DFT results

| Formula | System | Method | Remark | M_tot (spin) for charge state -1 [μ_B] | Minimum bond length at the C atom (C–O bond), charge state -1 [angstrom] | IAO partial charge on C (charge state -1) [e] | Largest Hirshfeld-projected spin on any one atom, an C atom, charge state -1 [μ_B] |
|---|---|---|---|---|---|---|---|
| C_i near the SiO₂/4H-SiC interface on the polar c-plane faces | 1.0 Å into the amorphous SiO2 from interface 1, the Si face, (0001), of 4H-SiC against SiO2, bonded to 1 H + 1 O + 1 Si at charge +2, bonded to 1 O + 3 Si at charge -2 | DFT-HSE06 | one site in one model | 1 | 1.346 | -0.46 | 0.50 |